DFT results

Formula; Space group; Case; Theory; Result; expt.
Cd6Te5S; Cm, #8; -; r²SCAN+rVV10; "density 5.67 g/cm^3; formation energy with respect to competing phases 14 meV per atom; cohesive energy E_c 2.51 eV atom⁻¹"; -
Li2MoO4; Pnma, #62; -; r²SCAN+U+rVV10; ΔH_f -2.15 eV atom⁻¹; Li2MoO4 (hexagonal, R-3): formation enthalpy -1521 kJ/mol, or -2.252 eV/atom
Mo6Ni3GaN2; C2; -; DFT (r2SCAN); "density 9.55 g/cm^3; formation energy with respect to competing phases 17 meV per atom; cohesive energy E_c 5.30 eV atom⁻¹; total DOS at the Fermi energy 0.50 per eV per atom"; -
Ag13Zn2; P-1, #2; (1-20)-oriented surface; DFT (r2SCAN); γ_surf 0.97 J/m^2; -